rev-vdW-DF2 gives bilayer α-In₂Se₃-type Al₂Te₃ with neither fourfold side at the interface, sliding from AbBcA BaCcB to AbBcA CbAaC stacking (sites lettered from the bottom, anions in capitals) (remark: the same calculation in r2SCAN+rVV10 missed its lab check; sensitive to the choice of valence shells) a shear domain wall width (Frenkel-Kontorova model) of 3.80 nm.

optB86b-vdW gives a bilayer of MoSSe (S-Mo-Se from the bottom) on MoSSe (Se-Mo-S from the bottom) sliding from AbA BcB to AbA CaC stacking (under a vertical pressure of 1 GPa, sites lettered from the bottom, anions in capitals) (remark: the same calculation in r2SCAN+rVV10 missed its lab check; sensitive to the choice of valence shells) a shear domain wall width (Frenkel-Kontorova model) of 3.22 nm.

LDA gives the GaSe-type Ga₂SeTe bilayer (upper layer Se-Ga-Ga-Te, lower layer Te-Ga-Ga-Se, from the bottom) sliding from AbbA BccB to AbbA CaaC stacking (sites lettered from the bottom, anions in capitals) (remark: the same calculation in r2SCAN+rVV10 missed its lab check) a shear domain wall width (Frenkel-Kontorova model) of 3.73 nm.